{"compound": "ordered Ba0.5Ca0.5AgSn", "space_group": "Imm2, no. 44", "system": "ε_biax = -2.25% in the (100) plane, all other strains zero", "method": "r2SCAN+SOC", "density of states within about 0.2 eV of the Fermi level [states/eV per atom]": 0.273, "energy relative to the unstrained cell [meV/atom]": 9.255, "mean in-plane stress, positive in tension [GPa]": -2.518}
{"compound": "TaBTe", "space_group": "R-3m", "method": "vdW-DF2", "density of states within about 0.2 eV of the Fermi level [states/eV per atom]": 0.170}
{"compound": "TiGe", "space_group": "P-6m2, no. 187", "system": "fixed SnGe cell", "method": "DFT-HSE06", "density of states within about 0.2 eV of the Fermi level [states/eV per atom]": 0.515, "spin polarisation near the Fermi level [%]": 99.69, "largest spin moment on one atom [μB]": 0.728}
{"compound": "L12 InPt3", "system": "ε_[111] = +1.5%, uniaxial", "method": "DFT-HSE06", "density of states within about 0.2 eV of the Fermi level [states/eV per atom]": 0.592, "mean Fermi velocity [10⁵ m/s]": 4.954, "energy relative to the unstrained cell [meV/atom]": 2.304, "uniaxial stress, positive in tension [GPa]": 3.284}
{"compound": "Sr2ZnSi", "space_group": "Amm2", "method": "WC", "density of states within about 0.2 eV of the Fermi level [states/eV per atom]": 0.619, "mean Fermi velocity [10⁵ m/s]": 2.420}
{"compound": "ordered Sn0.125Si0.875", "space_group": "P3m1, no. 156", "system": "ε_biax = +3.6% in the (0001) plane, all other strains zero", "method": "revTPSS", "density of states within about 0.2 eV of the Fermi level [states/eV per atom]": 0.065}
{"compound": "MoP", "space_group": "P-6m2, no. 187", "system": "+2.25% shear, axes [11-20] and [1-100]", "method": "WC", "density of states within about 0.2 eV of the Fermi level [states/eV per atom]": 0.409, "mean Fermi velocity [10⁵ m/s]": 5.978}
{"compound": "PdMg2", "space_group": "I4/mcm, no. 140", "method": "BEEF-vdW", "remark": "doubtful", "density of states within about 0.2 eV of the Fermi level [states/eV per atom]": 0.281}
{"compound": "NiCu3La6", "space_group": "Amm2, no. 38", "system": "ε_[010] = +1%, uniaxial", "method": "vdW-DF3-opt2", "density of states within about 0.2 eV of the Fermi level [states/eV per atom]": 1.101}
{"compound": "Hf3Ru3BP2", "space_group": "P-62m", "method": "DFT-r2SCAN", "density of states within about 0.2 eV of the Fermi level [states/eV per atom]": 0.380}
{"compound": "ordered Sr0.5Ca1.5Cu", "space_group": "P4mm, no. 99", "method": "DFT-HSE06", "density of states within about 0.2 eV of the Fermi level [states/eV per atom]": 0.684}
{"compound": "Mo6PtAg", "space_group": "Pm-3", "method": "DFT-PBEsol", "density of states within about 0.2 eV of the Fermi level [states/eV per atom]": 0.826}
{"compound": "RuGe", "space_group": "R-3m", "method": "TM", "density of states within about 0.2 eV of the Fermi level [states/eV per atom]": 1.236, "mean Fermi velocity [10⁵ m/s]": 2.751}
{"compound": "SnGaNi", "space_group": "F-43m, no. 216", "method": "SCAN", "density of states within about 0.2 eV of the Fermi level [states/eV per atom]": 0.321, "mean Fermi velocity [10⁵ m/s]": 10.19}
{"compound": "Zn5Ti", "space_group": "Cmmm, no. 65", "system": "fixed HfZn5 cell", "method": "r2SCAN+SOC", "density of states within about 0.2 eV of the Fermi level [states/eV per atom]": 0.460}
{"compound": "WZrSSe3", "space_group": "P3m1, no. 156", "method": "TM", "density of states within about 0.2 eV of the Fermi level [states/eV per atom]": 0.310}
{"compound": "ScSi2", "space_group": "P6/mmm, no. 191", "method": "DFT-r2SCAN", "density of states within about 0.2 eV of the Fermi level [states/eV per atom]": 0.594, "mean Fermi velocity [10⁵ m/s]": 6.401, "Drude plasma energy (mean over directions) [eV]": 6.769, "Drude plasma energy (in the basal plane) [eV]": 7.312, "Drude plasma energy (along c) [eV]": 5.524, "resistivity times mean free path, ρλ (mean over directions) [10⁻¹⁶ Ω m²]": 7.859}
{"compound": "LaZnAl", "space_group": "Imm2", "system": "-1% biaxial strain in the (001) plane", "method": "DFT-HSE06", "density of states within about 0.2 eV of the Fermi level [states/eV per atom]": 0.385, "energy relative to the unstrained cell [meV/atom]": 1.924, "mean in-plane stress, positive in tension [GPa]": -1.261}
{"compound": "TiN", "space_group": "P-6m2", "method": "TPSS", "density of states within about 0.2 eV of the Fermi level [states/eV per atom]": 0.666, "mean Fermi velocity [10⁵ m/s]": 2.739, "spin polarisation near the Fermi level [%]": 34.33, "largest spin moment on one atom [μB]": 0.378, "energy relative to the rocksalt structure [meV/atom]": 344.8}
{"compound": "Ti2N2Se", "space_group": "P-3m1, no. 164", "system": "fixed Hf2N2Se cell", "method": "TASK", "density of states within about 0.2 eV of the Fermi level [states/eV per atom]": 0.165}
{"compound": "Al5Ir", "space_group": "Pmmm, no. 47", "method": "DFT-r2SCAN", "density of states within about 0.2 eV of the Fermi level [states/eV per atom]": 0.344}
{"compound": "BiLiCa", "space_group": "I4/mmm, no. 139", "method": "DFT-PBEsol", "density of states within about 0.2 eV of the Fermi level [states/eV per atom]": 0.303}
{"compound": "Zn2BaSi", "space_group": "R-3m, no. 166", "system": "fixed BaCu2Si cell", "method": "DFT-HSE06", "density of states within about 0.2 eV of the Fermi level [states/eV per atom]": 0.468, "mean Fermi velocity [10⁵ m/s]": 5.692}
{"compound": "RuWMo4", "space_group": "P4/mmm, no. 123", "system": "fixed Ta4WRu cell", "method": "DFT-r2SCAN", "density of states within about 0.2 eV of the Fermi level [states/eV per atom]": 0.975, "Drude plasma energy (mean over directions) [eV]": 4.540, "Drude plasma energy (in the basal plane) [eV]": 4.856, "Drude plasma energy (along c) [eV]": 3.831, "resistivity times mean free path, ρλ (mean over directions) [10⁻¹⁶ Ω m²]": 10.50, "resistivity times mean free path, ρλ (in the basal plane) [10⁻¹⁶ Ω m²]": 8.799}